Simulation summary

We ran r²SCAN+rVV10 on a film of trigonal PtS$_2$(0001) on trigonal Li$_2$CeN$_2$(0001) and found that its work of separation is 0.70 J/m², its shortest distance across is 2.78 Å and its interface dipole is 2.33 eV.